First-principles data

crystal & space group & system & theory & remark & result \\
\hline
carborundum & #186 & V_C at the Si-core 90° Shockley partial dislocation on the basal plane, 4H polytype, Burgers vector 1/3⟨1-100⟩, line along ⟨11-20⟩, glide plane (0001), core structure: glide set, with the single-period reconstruction, one defect per 12.3 Å of line & HSE06 on r2SCAN geometries & the same calculation in r2SCAN missed its lab check in Si; may include the metastable core's own relaxation & defect–dislocation binding energy at midgap E$_F$, q = 0 at the core and q = +2 in the bulk, positive for attraction 2.59 eV; binding energy to the dislocation in charge state +2 (positive = attractive) 1.67 eV; binding energy to the dislocation in charge state +1 (positive = attractive) 2.28 eV; binding energy to the dislocation in charge state 0 (positive = attractive) 2.86 eV; binding energy to the dislocation in charge state -1 (positive = attractive) 3.30 eV \\
gallium monoarsenide & #216 & N_As substitutional defect at a 90° Shockley partial with As core, Burgers vector 1/6⟨112⟩, line along ⟨110⟩, glide plane (111), core structure: glide set, with the double-period reconstruction, one defect per 16.0 Å of line & r2SCAN meta-GGA & this method missed its lab check in Si & defect–dislocation binding energy at E$_F$ = E$_V$ + 0.2 eV, positive for attraction 0.89 eV; defect–dislocation binding energy at E$_F$ = E$_V$ + 0.82 eV, positive for attraction 1.56 eV \\